Calculated properties

r²SCAN+rVV10//rev-vdW-DF2 gives the elementary step IrF6* → IrF5* + F* on Al-covered Ir(111) with 11.6 preadsorbed Al atoms per nm² (1.03 nm² cell) (remark: the same calculation in rev-vdW-DF2 missed its lab check on clean surfaces' barriers; the surface itself rearranges; an adsorbed state may be short-lived; it may split as it lands; the search may have missed a lower arrangement of the layer; no saddle was found on the path; further bonds break past the saddle) a proposed-path barrier height above the adsorbed initial state of 0.00 eV.